Computed values

Q: What does r2SCAN+rVV10 give for non-polar orthorhombic (Pbcn) Hf0.5Zr0.5O2 with Sc on 6.25% of the cation sites and compensating vacancies on 1.56% of the O sites (clamped to the polar phase's (001) plane at -3% biaxial strain, in its own lowest orientation, one quasi-random Hf15Zr15Sc2O63 cell)?
A: The average Bader charge of Sc is 2.11 e, the average Bader charge of Hf is 2.72 e, the average Bader charge of Zr is 2.69 e and the average Bader charge of O is -1.36 e.

Q: What does r2SCAN+rVV10 give for vacancy-compensated Sc-doped Pca2₁ ZrO2, Sc on 6.25% of cation sites and vacancies on 1.56% of O sites ((001) film, biaxial strain ε = +2%, one quasi-random cation arrangement in a Zr30Sc2O63 cell)?
A: The average Bader charge of Sc is 2.12 e, the average Bader charge of Zr is 2.69 e and the average Bader charge of O is -1.35 e.